Computed values

With r2SCAN, we obtain for Ta₄C₃ in R3m, #160 a ⟨q_Bader⟩(Ta) of 1.48 e and a ⟨q_Bader⟩(C) of -1.97 e.

With r2SCAN, we obtain for 6H-perovskite Ba₃InRu₂O₉ a ⟨q_Bader⟩(Ba) of 1.61 e, a ⟨q_Bader⟩(In) of 2.02 e, a ⟨q_Bader⟩(Ru) of 1.93 e and a ⟨q_Bader⟩(O) of -1.19 e.

With r2SCAN, we obtain for Ba₆PdAgAu₂ in R3, #146 a ⟨q_Bader⟩(Ba) of 1.03 e, a ⟨q_Bader⟩(Pd) of -1.70 e, a ⟨q_Bader⟩(Ag) of -1.35 e and a ⟨q_Bader⟩(Au) of -1.56 e.

Calculations on CuSc₅S₄ in C2/m, #12 with r2SCAN yield a ⟨q_Bader⟩(Cu) of -1.79 e, a ⟨q_Bader⟩(Sc) of 1.62 e and a ⟨q_Bader⟩(S) of -1.57 e.

With r2SCAN, we obtain for YFeAl₃ in Pnma, #62 a ⟨q_Bader⟩(Y) of 1.49 e, a ⟨q_Bader⟩(Fe) of -3.33 e and a ⟨q_Bader⟩(Al) of 0.61 e.

Calculations on KVSe₂ in R3̄m, #166 with r2SCAN yield a ⟨q_Bader⟩(K) of 0.78 e, a ⟨q_Bader⟩(V) of 1.46 e and a ⟨q_Bader⟩(Se) of -1.12 e.

With r2SCAN, we obtain for full-Heusler Fe₂TaAl a ⟨q_Bader⟩(Fe) of -1.43 e, a ⟨q_Bader⟩(Ta) of 0.99 e and a ⟨q_Bader⟩(Al) of 1.87 e.

With r2SCAN, we obtain for SrYS₂ in R3̄m, #166 a ⟨q_Bader⟩(Sr) of 1.41 e, a ⟨q_Bader⟩(Y) of 1.83 e and a ⟨q_Bader⟩(S) of -1.62 e.

With r2SCAN, we obtain for BaHf(PO₄)₂ in P3̄, #147 a ⟨q_Bader⟩(Ba) of 1.72 e, a ⟨q_Bader⟩(Hf) of 2.84 e, a ⟨q_Bader⟩(P) of 3.90 e and a ⟨q_Bader⟩(O) of -1.54 e.

With r2SCAN, we obtain for La₂ScIr₄Si₃ in P4̄m2, #115 a ⟨q_Bader⟩(La) of 1.58 e, a ⟨q_Bader⟩(Sc) of 1.51 e, a ⟨q_Bader⟩(Ir) of -1.60 e and a ⟨q_Bader⟩(Si) of 0.57 e.

Calculations on RhSBr in F4̄3m, #216 with r2SCAN yield a ⟨q_Bader⟩(Rh) of 0.59 e, a ⟨q_Bader⟩(S) of -0.23 e and a ⟨q_Bader⟩(Br) of -0.36 e.

With r²SCAN+rVV10, we obtain for Ba₅Au₂O₂ in C2/m, #12 a ⟨q_Bader⟩(Ba) of 1.22 e, a ⟨q_Bader⟩(Au) of -1.57 e and a ⟨q_Bader⟩(O) of -1.47 e.